Simulation summary

Co GB diffusion in fcc Cu (along the Σ7 (321)[-111] symmetric tilt GB) by PBEsol (remark: the same calculation in r2SCAN missed its lab check) -> energy of the substitutional Co above the most stable state of Co there 0.00 eV, energy of the pair of substitutional Co and a vacancy on Cu sites above the most stable state of Co there 0.38 eV, energy of the Co interstitial or interstitialcy above the most stable state of Co there 0.52 eV